Calculated properties

MgZrAu6 (No. 12); r2SCAN; DOS at the Fermi level (SOC included): 0.33 per eV per atom
ZrNbGe2Sb2 (No. 99); r2SCAN; DOS at the Fermi level (SOC included): 0.28 per eV per atom
W2CoNiP4 (No. 164); r2SCAN; DOS at the Fermi level (SOC included): 0.34 per eV per atom; E_coh with spin-orbit coupling: 5.23 eV atom⁻¹
U2Ti3Si4 (P21/c); r2SCAN; DOS at the Fermi level (SOC included): 0.94 per eV per atom
ScNiPdSn (No. 216); r2SCAN; DOS at the Fermi level (SOC included): 0.49 per eV per atom
FeTeSe (No. 31); r2SCAN; DOS at the Fermi level (SOC included): 0.31 per eV per atom
TaCoRuZn (No. 216); r2SCAN; DOS at the Fermi level (SOC included): 0.13 per eV per atom; E_coh with spin-orbit coupling: 5.22 eV atom⁻¹
Sc2MgHf (R-3m); r2SCAN; DOS at the Fermi level (SOC included): 0.77 per eV per atom; E_coh with spin-orbit coupling: 3.91 eV atom⁻¹
La3Cu3Au (Imm2); r2SCAN; DOS at the Fermi level (SOC included): 0.74 per eV per atom
HfZrTiAl (I-4m2); r2SCAN; DOS at the Fermi level (SOC included): 1.12 per eV per atom; E_coh with spin-orbit coupling: 5.19 eV atom⁻¹
Ti12Sn3Bi (No. 47); r2SCAN; DOS at the Fermi level (SOC included): 0.78 per eV per atom
NiPtSi (No. 129); r2SCAN; DOS at the Fermi level (SOC included): 0.11 per eV per atom; E_coh with spin-orbit coupling: 5.42 eV atom⁻¹
Rb2TlS2 (No. 36); r2SCAN+rVV10; DOS at the Fermi level (SOC included): 0.15 per eV per atom
Pd4Sb (No. 2); r2SCAN; DOS at the Fermi level (SOC included): 0.46 per eV per atom
BaAgAuGe2 (No. 119); r2SCAN; DOS at the Fermi level (SOC included): 0.35 per eV per atom
UPtGe (No. 44); r2SCAN; DOS at the Fermi level (SOC included): 0.47 per eV per atom